crystal; symmetry; system; method; result
zinc-blende ZnTe; -; arsenic interstitial; HSE06; "shortest As–Zn bond length, q = +1 2.33 angstrom; shortest As–Zn bond length, q = -1 2.32 angstrom"
MgZn3Se4; P-43m; interstitial As, an ordered alloy; r2SCAN; "shortest As–Zn bond length, q = +1 2.32 angstrom; shortest As–Se bond length, q = 0 2.30 angstrom; shortest As–Zn bond length, q = -1 2.34 angstrom"